We ran ωB97M-V//r²SCAN+rVV10 on the reaction [CHO2]* + HfCp(NMe2)3 → NMe2* + [CHO2]Hf(C5H5)(NMe2)2 (HfCp(NMe2)3 = (cyclopentadienyl)tris(dimethylamido)hafnium) at a full inhibitor layer of HCOOH (bound by HCOOH + OH* → CHO2* + H2O; 4.1 per nm²), less one molecule per cell, on amorphous SiO2 surface with an OH density of 4.1 nm⁻² (1.45 nm² surface unit cell) (remark: not checked against measurements; one patch of a glass that a learned potential made; the separated products may be too high; the slab has a lower form) and found that its reaction energy to the fully separated products, referenced to the separated reactants is -0.90 eV. When an isolated Mg⁰–K⁰ atom pair (lowest-energy state found, classical scattering from the repulsive branch, as a function of c.m. collision energy) is calculated with scalar-relativistic MP2 (remark: not checked against measurements), the transport cross section at 100 eV is 3.23 Å², the transport cross section at 300 eV is 1.61 Å², the transport cross section at 1000 eV is 0.717 Å² and the transport cross section at 3000 eV is 0.297 Å². We ran DD-r²SCAN on a substitutional Ca impurity at the Al site in wurtzite aluminum nitride in P63mc (lowest-energy structure taken separately for each charge) (remark: not checked against measurements) and found that its (+/0) charge transition level above the VBM is 1.01 eV, its pressure coefficient of the (+1/0) charge transition level with respect to the valence band edge is -1 meV/GPa and its d[EC − ε(+1/0)]/dP is 45 meV/GPa. We ran PBEsol + Boltzmann transport with a constant mean free path on In4NiLa in Cmcm (geometry optimized at the r²SCAN level, axis convention a < c < b) (remark: not checked against measurements) and found that its transverse ordinary magnetoresistance Δρ/ρ0 (three-axis mean, B × mean free path = 100 T·nm) is 3.3 %, its transverse ordinary magnetoresistance Δρ/ρ0 (three-axis mean, B × mean free path = 1000 T·nm) is 66 %, its orbital Δρ∥/ρ0 averaged over three axes at Bℓ = 100 T·nm is 1.6 % and its orbital Δρ∥/ρ0 averaged over three axes at Bℓ = 1000 T·nm is 22 %. We ran CCSD(T)//ωB97X-D3(BJ) on dissociative electron attachment to gas-phase Ta(OH)2 forming OH⁻ and Ta(OH) (remark: not checked against measurements; a ground state's spin is unsure; spin-contaminated) and found that its thermodynamic threshold (T = 0 K) is 4.04 eV. We ran r²SCAN-D4//ωB97X-D3(BJ) on the gas-phase electron-impact dissociative ionization Ir(OAc)3 + e⁻ → OAc⁺ (rearranged) + Ir(OAc)2 + 2e⁻ (remark: not checked against measurements) and found that its thermodynamic threshold (T = 0 K) is 11.27 eV. When the reaction [C2H3O2]* + Zr(NMe2)4 → NMe2* + [C2H3O2]Zr(NMe2)3* (Zr(NMe2)4 = tetrakis(dimethylamido)zirconium) at a full inhibitor layer of acetic acid (bound by AcOH → C2H3O2* + ½ H2; 6.7 per nm²), less one molecule per cell, on clean (111) facet of Cu (1.48 nm² surface unit cell) is calculated with r²SCAN+rVV10 (remark: not checked against measurements), the energy change of reaction from isolated reactants to adsorbed products is -1.14 eV. We ran r²SCAN+rVV10 on imidazole adsorbed on amorphous Si2N2O with 1.7 NH2, 3.4 OH and 3.4 NH per nm² (coverage 0.85 per nm², intact) (remark: not checked against measurements; one small patch, and a learned potential made the glass; the surface is metastable, as it has a lower form) and found that its ΔE_ads (negative means binding) is -0.86 eV.